Calculated properties

According to r²SCAN, Zr10GeBi6 (space group P-31m) has an average Bader volume per Zr atom of 17.9 Å^3, an average Bader volume per Ge atom of 25.2 Å^3 and an average Bader volume per Bi atom of 31.1 Å^3.
At the r2SCAN+rVV10 level, Rb2PbHg2Te4 (space group C2/m) shows an average Bader volume per Rb atom of 30.1 Å^3, an average Bader volume per Pb atom of 26.6 Å^3, an average Bader volume per Hg atom of 27.3 Å^3 and an average Bader volume per Te atom of 45.8 Å^3.
According to r²SCAN, Ca2Pd3Sb4 (space group I4/mmm) has an average Bader volume per Ca atom of 14.7 Å^3, an average Bader volume per Pd atom of 22.0 Å^3 and an average Bader volume per Sb atom of 29.0 Å^3.
According to r²SCAN, Hf2GeSb (space group P63/mmc) has an average Bader volume per Hf atom of 15.2 Å^3, an average Bader volume per Ge atom of 26.0 Å^3 and an average Bader volume per Sb atom of 31.5 Å^3.
According to r²SCAN, TlSrVO4 (space group P212121) has an average Bader volume per Tl atom of 25.9 Å^3, an average Bader volume per Sr atom of 16.9 Å^3, an average Bader volume per V atom of 7.2 Å^3 and an average Bader volume per O atom of 15.3 Å^3.
At the r2SCAN+rVV10 level, C6H10Cl2N2 (space group C2/c) shows an average Bader volume per C atom of 10.9 Å^3, an average Bader volume per H atom of 4.1 Å^3, an average Bader volume per N atom of 13.0 Å^3 and an average Bader volume per Cl atom of 34.1 Å^3.
According to r2SCAN+rVV10, YInI6 (space group C2) has an average Bader volume per Y atom of 15.8 Å^3, an average Bader volume per In atom of 17.6 Å^3 and an average Bader volume per I atom of 48.7 Å^3.
At the r2SCAN+rVV10 level, CaBiCuSe3 (space group P21/m) shows an average Bader volume per Ca atom of 14.3 Å^3, an average Bader volume per Bi atom of 22.5 Å^3, an average Bader volume per Cu atom of 13.8 Å^3 and an average Bader volume per Se atom of 32.4 Å^3.
At the r²SCAN level, SrNiZn (space group C2/m) shows an average Bader volume per Sr atom of 20.5 Å^3, an average Bader volume per Ni atom of 21.1 Å^3 and an average Bader volume per Zn atom of 22.9 Å^3.
At the r2SCAN+rVV10 level, BaSrHgAs2 (space group Cmc21) shows an average Bader volume per Ba atom of 29.7 Å^3, an average Bader volume per Sr atom of 19.4 Å^3, an average Bader volume per Hg atom of 27.6 Å^3 and an average Bader volume per As atom of 36.4 Å^3.
According to r²SCAN, MgHfP2 (space group R-3m) has an average Bader volume per Mg atom of 5.8 Å^3, an average Bader volume per Hf atom of 13.1 Å^3 and an average Bader volume per P atom of 28.0 Å^3.
At the r2SCAN+U+rVV10 level, ZnVCl4 (space group P2/m) shows an average Bader volume per Zn atom of 10.2 Å^3, an average Bader volume per V atom of 11.1 Å^3 and an average Bader volume per Cl atom of 26.6 Å^3.
At the r²SCAN level, Sc6P5Cl (space group C2/m) shows an average Bader volume per Sc atom of 10.8 Å^3, an average Bader volume per P atom of 27.5 Å^3 and an average Bader volume per Cl atom of 24.0 Å^3.
At the r²SCAN level, Pt3Ag2 (space group R-3m) shows an average Bader volume per Pt atom of 16.7 Å^3 and an average Bader volume per Ag atom of 14.6 Å^3.
According to r2SCAN+rVV10, Cs6SnCl8 (space group R-3) has an average Bader volume per Cs atom of 37.3 Å^3, an average Bader volume per Sn atom of 22.2 Å^3 and an average Bader volume per Cl atom of 35.6 Å^3.
According to r2SCAN+U, Ba3Fe2Ta6O21 (space group C2/c) has an average Bader volume per Ba atom of 24.0 Å^3, an average Bader volume per Fe atom of 7.7 Å^3, an average Bader volume per Ta atom of 9.1 Å^3 and an average Bader volume per O atom of 13.8 Å^3.
At the r2SCAN+rVV10 level, SrSn3Te4 (space group Cmmm) shows an average Bader volume per Sr atom of 20.2 Å^3, an average Bader volume per Sn atom of 26.3 Å^3 and an average Bader volume per Te atom of 41.9 Å^3.
At the r2SCAN+rVV10 level, RbCaInTe3 (space group Cmcm) shows an average Bader volume per Rb atom of 30.1 Å^3, an average Bader volume per Ca atom of 14.8 Å^3, an average Bader volume per In atom of 23.1 Å^3 and an average Bader volume per Te atom of 51.2 Å^3.
At the r²SCAN level, NaSrLaF6 (space group P3) shows an average Bader volume per Na atom of 8.8 Å^3, an average Bader volume per Sr atom of 15.4 Å^3, an average Bader volume per La atom of 16.9 Å^3 and an average Bader volume per F atom of 14.3 Å^3.
At the r²SCAN level, cubic BaPbO3 (space group Pm-3m) shows an average Bader volume per Ba atom of 23.7 Å^3, an average Bader volume per Pb atom of 12.9 Å^3 and an average Bader volume per O atom of 14.2 Å^3.
At the r2SCAN+U level, Ba3Y2NpO9 (space group Immm) shows an average Bader volume per Ba atom of 24.6 Å^3, an average Bader volume per Y atom of 11.9 Å^3, an average Bader volume per Np atom of 13.6 Å^3 and an average Bader volume per O atom of 15.1 Å^3.
At the r²SCAN level, Ca2Ir3Ga (space group R-3m) shows an average Bader volume per Ca atom of 12.3 Å^3, an average Bader volume per Ir atom of 22.7 Å^3 and an average Bader volume per Ga atom of 14.0 Å^3.
At the r²SCAN level, SrRhPdSnSb (space group P4/nmm) shows an average Bader volume per Sr atom of 19.0 Å^3, an average Bader volume per Rh atom of 24.2 Å^3, an average Bader volume per Pd atom of 21.7 Å^3, an average Bader volume per Sn atom of 22.6 Å^3 and an average Bader volume per Sb atom of 25.8 Å^3.
According to r²SCAN, La3Pd2Sn4 (space group C2/m) has an average Bader volume per La atom of 24.3 Å^3, an average Bader volume per Pd atom of 26.2 Å^3 and an average Bader volume per Sn atom of 30.4 Å^3.